r²SCAN+U+rVV10 predicts that Cl₄NiPd (P2₁/m) has a total magnetic moment per atom of 0.00 Bohr magnetons per atom.
r2SCAN predicts that Ba₂P₄Si (I4̄2d) has a total magnetic moment per atom of 0.00 Bohr magnetons per atom.